First-principles data

With DFT (r2SCAN), we obtain for one N atom replacing one O atom in amorphous In-Zn oxide (In:Zn atomic ratio 5:1) (charge -1, as a nitride ion, with N bonded to Zn at 1.93 Å, In at 2.24 Å, In at 2.34 Å, In at 2.36 Å, In at 2.39 Å) (remark: a learned potential made the glass) a highest harmonic wavenumber of the defect's atoms, with the host held of 565 cm-1 and a Bader charge of that N of -1.54 e.
With DFT (r2SCAN), we obtain for interstitial Cl in amorphous InGaZnO4 (cooling rate of 270 × 10¹² K/s) (charge -1, as a chloride ion, with Cl bonded to Zn at 2.34 Å, In at 2.53 Å) (remark: a learned potential made the glass) a highest harmonic wavenumber of the defect's atoms, with the host held of 275 cm-1 and a Bader charge of that Cl of -0.64 e.